DFT results

Task: estimate the r²SCANh result for V2MoO6 in P42/mnm.
Answer: calculated Eg 1.08 eV

Task: estimate the HSE06 result for Cd3InCr8AsS15 in Pm.
Answer: calculated Eg 1.40 eV

Q: What does HSE06 give for BiTiRuO6 in P312?
A: The calculated Eg is 1.46 eV.

Task: estimate the HSE06 result for Na10CaIn8TiS20 in P2.
Answer: calculated Eg 2.29 eV